1. wurtzite aluminum arsenide [P6$_3$mc]: GW (G₀W₀@LDA) calculated smallest direct gap 2.319 eV [experiment: AlAs (F-43m): smallest direct gap = 3.13 eV (Γ point)]
2. SnGeSeTe [R3m], biaxial ε$_∥$ = +1%, (11$\bar{2}$0) plane: LDA (VWN) calculated smallest direct gap 0.373 eV